## Li4BaAs2 (space group R-3m), (11-20) surface, 11.1 Å film
PBEsol results
ionization potential: 3.68 eV

## monoclinic AgRbS3 (space group C2/c, #15)
PBEsol results
remark: without LO-TO splitting
top optical phonon: 407 cm⁻¹

## monoclinic Ge2NiPd2V (space group P2_1/m, #11), (001)-oriented surface, thickness t = 7.2 Å
r2SCAN results
remark: doubtful
work function: 4.53 eV

## chalcopyrite copper indium diselenide (space group I-42d, #122), As-on-In substitution, 25% As doping
PBEsol results
computed gap between filled and empty levels: 0.000 eV

## Hf6PtTe2 (space group P-62m), (10-10) surface, 6.6 Å film
rMS-RPBEl results
work function: 3.71 eV

## tetragonal Ag4Cu3 (space group I4mm, #107), (100)-oriented surface, thickness t = 7.1 Å
HSE06 results
remark: doubtful
density of states within about 0.2 eV of the Fermi level: 0.235 states/eV per atom

## hexagonal Ga3MnY2 (space group P6_3/mmc, #194)
r²SCAN+rVV10 results
density of states within about 0.4 eV of the Fermi level: 0.547 states/eV per atom
spin polarisation near the Fermi level: 7.10 %
largest spin moment on one atom: 3.787 μB

## monoclinic Ba2PdPt (space group P2_1/m, #11), (010)-oriented surface, thickness t = 9.2 Å
LAK results
work function: 2.84 eV

## RbNaLiAsCl6 (space group R3)
r2SCAN results
energy of mixing from RbLi2AsCl6 and RbNa2AsCl6 in the R-3 structure: 4.257 meV/atom

## MgCd2ZnSe4 (space group P-42m), neutral Zn-on-Cd antisite, 32-atom cell
HSE06 results
mean outward shift of the defect site's first shell of neighbours: -0.148 Å
largest shift of a host atom: 0.148 Å

## rhombohedral CsS2Sc (space group R3m, #160), (11-20)-oriented surface, thickness t = 13.4 Å
HSE06 results
electron affinity: 1.41 eV

## rhombohedral AsGaSZn (space group R3m, #160), (11-20)-oriented surface, thickness t = 13.7 Å
SG4 results
computed band gap: 1.41 eV

## hexagonal CuGe2La2Pd (space group P-6m2, #187), neutral Cu vacancy, 24-atom simulation cell, with respect to the elemental phases
PBEsol results
defect formation energy: 1.08 eV

## tetragonal HfSb2ScTi2 (space group I4mm, #107), (100)-oriented surface, thickness t = 3.9 Å
PBEsol results
work function: 3.71 eV

## CoPt3 (space group Pm-3m), Zr substituting for Co, 1 in 8
HSE06 results
remark: doubtful
net spin moment of the cell: 24.31 μB

## Sc3MnNi6Cu6 (space group R3)
r2SCAN results
density: 7.310 g/cm³
mean distance to the nearest neighbour: 2.436 Å
lattice constant a: 7.020 Å
lattice constant c: 14.74 Å
mean distance from Sc to its 12 nearest neighbours: 2.706 Å
mean distance from Mn to its 12 nearest neighbours: 2.611 Å

## D022 Pd3Ta (space group I4/mmm, #139)
optB86b-vdW results
density of states within about 0.4 eV of the Fermi level: 0.404 states/eV per atom

## orthorhombic IrYZn (space group Cmcm, #63)
vdW-DF-cx results
density of states within about 0.4 eV of the Fermi level: 0.485 states/eV per atom

## tetragonal Cd4MnSe4Te (space group I-4, #82), P-on-Te substitution, sublattice concentration 1/4
r²SCAN+rVV10 results
computed widest gap near the Fermi level: 0.862 eV
computed gap between filled and empty levels: 0.000 eV

## monoclinic InTa4 (space group C2/m, #12), (100)-oriented surface, thickness t = 20.3 Å
r2SCAN results
density of states within about 0.2 eV of the Fermi level: 0.971 states/eV per atom

## rhombohedral Al2La4Zn (space group R-3m, #166), (10-11)-oriented surface, thickness t = 4.5 Å
r2SCAN results
work function: 2.49 eV

## TiVO3 (space group R3c), Mn substituting for V, 1 in 8
r2SCAN results
lattice constant a: 5.053 Å
lattice constant c: 14.01 Å
mean distance from the doped site to its 6 nearest neighbours: 2.132 Å
change in volume per atom: 0.517 %

## cubic AgInPtSc (space group F-43m, #216), (110)-oriented surface, thickness t = 11.6 Å
r²SCAN+SOC results
work function: 4.17 eV

## tetragonal CaCu4P2 (space group P4_2/mnm, #136), (001)-oriented surface, thickness t = 5.6 Å
SOGGA results
remark: doubtful: it includes the strain energy of another functional's geometry
surface energy: 1.39 J/m²